The etch step (*Ge)(*Si)GeCl2 + HCl(g) → (*Si)GeCl3 + *GeH (HCl breaking the Ge-Ge back bond; once the site has reacted with 1 Cl2) on (2×1)-reconstructed Si0.5Ge0.5(100) surface with each dimer atom terminated by one chlorine atom (at the Ge that starts bonded to Cl at 2.18, Cl at 2.27, Si at 2.44 and Ge at 2.52 Å, whose 2.52 Å bond breaks, 1.22 nm² cell) was studied in r2SCAN+rVV10 (remark: not checked against measurements; includes the strain of a crowded layer; one random arrangement of the alloy), where its E_ads of the reactant (negative if bound) equals -0.17 eV and its product energy minus the sum of the isolated reactant energies equals -0.38 eV.
the gas-phase reaction Si(CH3)3(N(CH3)2) + Si(O)(OSiH3)3 → Si(CH3)3(N(CH2)(CH3)) + Si(OH)(OSiH3)3 (second reactant: a molecular model of a non-bridging oxygen, which is an Si-O radical; surface modeled: silica) was studied in ωB97X-D3(BJ), where its interatomic distance R(O-H) of the newly created bond in the second product equals 0.96 Å, its O–H Mayer bond order in the second product (new bond) equals 0.93 and its net charge on the second product's reaction-site oxygen from Hirshfeld population analysis equals -0.31 e.
Within RPBE, aluminum-on-lutetium-site plus lutetium monovacancy pair in Al3Lu (Pm-3m) (remark: the same calculation in r2SCAN missed its lab check on diffusion in compounds; a lower path may exist) is found to have an E_m of 2.97 eV and an activation enthalpy of diffusion, ΔH_f + ΔH_m, at stoichiometry and 300 °C of 5.43 eV.
A C atom (bonded to 2 H and 2 C; 3.4 Å above the adsorbate-free surface's top heavy atom; one of 3 alike) of intact adsorbed HexSH on adsorbate-free Mo(110) (surface coverage 0.89 nm⁻²) was studied in r2SCAN ΔSCF on r2SCAN+rVV10 geometries (remark: its lab check passed, but had no case like this; at best metastable, as a reacted form is lower), where its C 1s core-level binding energy relative to E_F (calibrated against one experimental peak) equals 284.81 eV.